First-principles data

Compound	Space group	Case	Method	Ionization energy [eV]
LiInTe2(11-20) surface	P3m1, trigonal	6.9 Å thick film	DFT (PBE)	5.42